Simulation summary

Formula, Symmetry, Method, Mean distance between the niobium site and the 14 closest atoms [angstrom]
NbNi, "P21/m, monoclinic", GGA-PBEsol, 2.837